Within ωB97X-D3(BJ), the gas-phase reaction SiCl₂F₂ + HF → SiClF₃ + HCl is found to have a new Si–F bond length in the first product of 1.57 angstrom, a Mayer bond order of the new Si-F bond in the first product of 1.19, a Hirshfeld charge q(Si) in the first product of 0.59 e, a r(H–Cl) for the bond formed in the second product of 1.28 angstrom and a Mayer bond order of the new H-Cl bond in the second product of 0.99. the gas-phase protolysis SiHFI2 + HF → SiF2I2 + H2 was studied in ωB97X-D3(BJ), where its new Si–F bond length in the first product equals 1.58 angstrom, its Mayer bond order of the new Si-F bond in the first product equals 1.19, its Hirshfeld charge q(Si) in the first product equals 0.39 e, its length of the new H-H bond in the second product equals 0.76 angstrom and its Mayer BO (new H-H bond, product 2) equals 1.00. Within ωB97X-D3(BJ), the transition state of the gas-phase protolysis SiF4 + (CH3)2NNH2 → SiF3NHN(CH3)2 + HF (singlet path) is found to have a Si···F separation in the bond undergoing cleavage of 2.12 angstrom, a Mayer bond order of the breaking Si–F bond of 0.43, a H···N separation in the bond undergoing cleavage of 1.28 angstrom, a Mayer bond order of the breaking H–N bond of 0.45, a Si-N distance (forming bond) of 1.81 angstrom and a Mayer bond order (MBO) of the Si–N bond being formed of 0.94.